Simulation summary

Within B2GP-PLYP-D3(BJ)//ωB97X-D3(BJ), the gas-phase dissociative ionization e⁻ + TeH(hmds) → Te(hmds) + H⁺ + 2 e⁻ (hmds: bis(trimethylsilyl)amido) (remark: not checked against measurements) is found to have a 0 K thermochemical threshold energy of 16.04 eV. electron-impact ionization of gaseous NbF5(py) releasing the atomic ion F⁺ and leaving neutral NbF4(py), with 2 outgoing electrons (py: pyridine) was studied in ωB97M-V//ωB97X-D3(BJ) (remark: not checked against measurements), where its 0 K thermochemical threshold energy equals 22.78 eV. the gas-phase dissociative ionization e⁻ + TePhCl → TeCl + Ph⁺ + 2 e⁻ was studied in CCSD(T)//ωB97X-D3(BJ) (remark: not checked against measurements), where its 0 K thermochemical threshold energy equals 10.96 eV. the gas-phase ion-pair formation e⁻ + CuH(vtms) → CuH⁻ + SiMe3(vinyl)⁺ + e⁻ (vtms: vinyltrimethylsilane) was studied in CCSD(T)//ωB97X-D3(BJ) (remark: not checked against measurements), where its 0 K thermochemical threshold energy equals 10.31 eV. Within CCSD(T)//ωB97X-D3(BJ), the gas-phase dissociative ionization e⁻ + SeH(NMe2) → SeH + NMe2⁺ (rearranged) + 2 e⁻ (remark: not checked against measurements) is found to have a 0 K thermochemical threshold energy of 7.79 eV. Within PBE0-D3(BJ)//ωB97X-D3(BJ), the gas-phase dissociative electron attachment e⁻ + Sb(NHMe)3 → Sb(NHMe)2 + NHMe⁻ (remark: not checked against measurements) is found to have a 0 K thermochemical threshold energy of 2.23 eV. the gas-phase dissociative electron attachment e⁻ + TeMe(NEt2) → Te(NEt2)⁻ + CH3 was studied in CCSD(T)//ωB97X-D3(BJ) (remark: not checked against measurements), where its 0 K thermochemical threshold energy equals 0.34 eV. the gas-phase dissociative electron attachment e⁻ + Co(NH2)(cod) → Co(cod)⁻ + NH2 (cod: 1,5-cyclooctadiene) was studied in B2GP-PLYP-D3(BJ)//ωB97X-D3(BJ) (remark: not checked against measurements; spin-contaminated; a ground state's spin is unsure), where its 0 K thermochemical threshold energy equals 3.24 eV. Within CCSD(T)//ωB97X-D3(BJ), the gas-phase dissociative ionization e⁻ + TiF3(NMe2) → TiF3⁺ + NMe2 + 2 e⁻ (remark: not checked against measurements; some of this molecule's thresholds have a large triples correction) is found to have a 0 K thermochemical threshold energy of 12.79 eV. Within PBE0-D3(BJ)//ωB97X-D3(BJ), the gas-phase dissociative ionization e⁻ + Ti(OMe)4(OMe2) → Ti(OMe)4 + Me2O⁺ + 2 e⁻ (remark: not checked against measurements) is found to have a 0 K thermochemical threshold energy of 9.88 eV. Within r2SCAN-D4//ωB97X-D3(BJ), the gas-phase dissociative ionization e⁻ + ScCp2(SiH3) → ScCp(SiH3)⁺ + Cp + 2 e⁻ (remark: not checked against measurements) is found to have a 0 K thermochemical threshold energy of 10.32 eV. Within PBE0-D3(BJ)//ωB97X-D3(BJ), the gas-phase dissociative ionization e⁻ + VH(OEt)3 → V(OEt)3 + H⁺ + 2 e⁻ (remark: not checked against measurements) is found to have a 0 K thermochemical threshold energy of 15.71 eV. the gas-phase dissociative electron attachment e⁻ + MgCp(SiMe3) → MgCp⁻ + SiMe3 was studied in PBE0-D3(BJ)//ωB97X-D3(BJ) (remark: not checked against measurements), where its 0 K thermochemical threshold energy equals 1.45 eV. Within CCSD(T)//ωB97X-D3(BJ), the gas-phase dissociative ionization e⁻ + LaH(OEt)2 → LaH(OEt)⁺ + OEt + 2 e⁻ (remark: not checked against measurements; a structure keeps a stray imaginary mode) is found to have a 0 K thermochemical threshold energy of 9.92 eV. Within CCSD(T)//ωB97X-D3(BJ), the Cl⁻ + WCl3(OH)⁺ ion-pair channel of gas-phase WCl4(OH) under electron impact (remark: not checked against measurements) is found to have a 0 K thermochemical threshold energy of 7.32 eV.